AgCdInPo3 (Cm, #8)
functional: r²SCAN+rVV10
enthalpy of formation: -0.18 eV atom⁻¹

Ni2GaO4 (Imma)
functional: DFT-HSE06
computed band-gap energy: 0.63 eV